When AcCuOTe (P4/nmm) (+2% biaxial strain in the (001) plane, other dimensions held) is calculated with PBEsol, the energy relative to the unstrained structure is 9.503 meV/atom and the mean in-plane stress (negative in compression) is 3.476 GPa. We ran SCAN on zirconia (P4_2/nmc, No. 137) (+1.5% shear strain between [100] and [001]) and found that its energy relative to the unstrained structure is 0.247 meV/atom and its shear stress component is 0.475 GPa. When HgPtCl6 (C2/m) (-1.5% uniaxial strain along [001]) is calculated with rVV10, the energy relative to the unstrained structure is 0.472 meV/atom and the uniaxial stress (+ tensile, − compressive) is -0.405 GPa. When GaNbO4 (C2/m) (+1.5% biaxial strain in the (010) plane) is calculated with r2SCAN+rVV10, the energy relative to the unstrained structure is 5.308 meV/atom and the mean in-plane stress (negative in compression) is 4.442 GPa. When scandium(III) selenide (Pnma, No. 62) (+1.5% biaxial strain in the (001) plane) is calculated with vdW-DF3-opt1, the energy relative to the unstrained structure is 3.852 meV/atom and the mean in-plane stress (negative in compression) is 2.069 GPa. We ran r²SCAN on WN2 (P-6m2) (+2.4% biaxial strain in the (10-10) plane) and found that its energy relative to the unstrained structure is 29.18 meV/atom and its mean in-plane stress (negative in compression) is 19.71 GPa. We ran PET-MAD-S 1.6 (machine-learned potential) on Cd2Zn3O5 (Cm, No. 8) (+2.4% uniaxial strain along [100]) and found that its energy relative to the unstrained structure is 2.929 meV/atom and its uniaxial stress (+ tensile, − compressive) is 2.890 GPa. When BaHgSe2 (Amm2, No. 38) (+1% uniaxial strain along [100]) is calculated with PBEsol, the energy relative to the unstrained structure is 0.469 meV/atom and the uniaxial stress (+ tensile, − compressive) is 0.495 GPa. We ran r2SCAN+D3(BJ)+SOC on Ba4BiAsO8 (Cmmm, No. 65) (-1.5% uniaxial strain along [100]) and found that its energy relative to the unstrained structure is 1.602 meV/atom and its uniaxial stress (+ tensile, − compressive) is -2.082 GPa. We ran PET-OMat-S (machine-learned potential) on bcc barium (+3% biaxial strain in the (001) plane, other dimensions held) and found that its energy relative to the unstrained structure is 6.474 meV/atom and its mean in-plane stress (negative in compression) is 0.487 GPa. We ran PBEsol on In2O3 (Pbcn) (-1.5% uniaxial strain along [010]) and found that its energy relative to the unstrained structure is 1.719 meV/atom and its uniaxial stress (+ tensile, − compressive) is -2.920 GPa. When Hf2ZrSSe5 (Cm, No. 8) (-1% biaxial strain in the (001) plane) is calculated with rVV10, the energy relative to the unstrained structure is 2.131 meV/atom and the mean in-plane stress (negative in compression) is -1.364 GPa. When Zn4SSe3 (P3m1) (-1% biaxial strain in the (0001) plane) is calculated with r2SCAN+SOC, the energy relative to the unstrained structure is 1.943 meV/atom and the mean in-plane stress (negative in compression) is -1.437 GPa. When zirconium trisulfide (P2_1/m, No. 11) (-1.2% biaxial strain in the (001) plane) is calculated with LDA, the energy relative to the unstrained structure is 2.847 meV/atom and the mean in-plane stress (negative in compression) is -2.003 GPa. When Li2RaGeSe4 (I-42m, No. 121) (+1.6% biaxial strain in the (001) plane) is calculated with PET-MAD-S 1.6 (machine-learned potential), the energy relative to the unstrained structure is 2.105 meV/atom and the mean in-plane stress (negative in compression) is 0.824 GPa. We ran PBEsol+D3(BJ) on CdI2-type silicon disulfide (+1% uniaxial strain along [11-20], other dimensions held) and found that its energy relative to the unstrained structure is 1.141 meV/atom and its uniaxial stress (+ tensile, − compressive) is 2.114 GPa. We ran PET-OMat-S (machine-learned potential) on RuCoAl (Cmcm, No. 63) (+1.6% biaxial strain in the (001) plane, other dimensions held) and found that its energy relative to the unstrained structure is 8.792 meV/atom and its mean in-plane stress (negative in compression) is 6.577 GPa. We ran PBEsol on Pb2SnSSe2 (P-3m1, No. 164) (+1% biaxial strain in the (10-10) plane) and found that its energy relative to the unstrained structure is 1.443 meV/atom and its mean in-plane stress (negative in compression) is 0.856 GPa. When B19 MoRh (+2.4% uniaxial strain along [010]) is calculated with HISS (remark: doubtful), the energy relative to the unstrained structure is 12.71 meV/atom. We ran r2SCAN+rVV10 on WSTe (P-3m1) (+2.4% biaxial strain in the (0001) plane) and found that its energy relative to the unstrained structure is 16.16 meV/atom and its mean in-plane stress (negative in compression) is 4.840 GPa. We ran MACE-MPA-0 (machine-learned potential) on Ca5VO6 (C2/m, No. 12) (+2% uniaxial strain along [010], other dimensions held) (remark: not the ground state) and found that its energy relative to the unstrained structure is 3.466 meV/atom and its uniaxial stress (+ tensile, − compressive) is 4.066 GPa. We ran r2SCAN+D3(BJ) on Mg2HgZnTe4 (Pmm2) (+0.8% biaxial strain in the (100) plane) and found that its energy relative to the unstrained structure is 0.946 meV/atom and its mean in-plane stress (negative in compression) is 0.586 GPa. We ran r²SCAN on two-layer pseudowollastonite (CaSiO3) (C2/c) (-1.2% uniaxial strain along [001]) and found that its energy relative to the unstrained structure is 0.721 meV/atom and its uniaxial stress (+ tensile, − compressive) is -1.443 GPa. When strontium hafnate (Cmcm, No. 63) (+1.5% biaxial strain in the (001) plane) is calculated with PBEsol, the energy relative to the unstrained structure is 5.367 meV/atom and the mean in-plane stress (negative in compression) is 4.226 GPa.